Calculated properties

CdV₂O₅ in Cmcm | r²SCAN | maximum atomic magnetic moment μ_max: 0.70 Bohr magnetons | magnetization: 0.00 T | energy advantage of parallel spin alignment over the best alternative arrangement: -5 meV per magnetic atom
CaGd₃Tb₄N₈ in R-3m | r²SCAN (remark: 4f moments left out; the magnetic order is undecided) | maximum atomic magnetic moment μ_max: 6.91 Bohr magnetons | magnetization: 0.96 T | magnitude of the spin polarization at the Fermi level: 99 % | energy advantage of parallel spin alignment over the best alternative arrangement: 3 meV per magnetic atom
Mn2Co8Ir10B in P63/mmc | r²SCAN (remark: the magnetic order is undecided) | maximum atomic magnetic moment μ_max: 3.77 Bohr magnetons | magnetization: 0.00 T | magnitude of the spin polarization at the Fermi level: 0.00 % | energy advantage of parallel spin alignment over the best alternative arrangement: -19 meV per magnetic atom
Mn₂C in Pbcn | r²SCAN | maximum atomic magnetic moment μ_max: 2.56 Bohr magnetons | magnetization: 1.98 T | magnitude of the spin polarization at the Fermi level: 27 % | energy advantage of parallel spin alignment over the best alternative arrangement: 10 meV per magnetic atom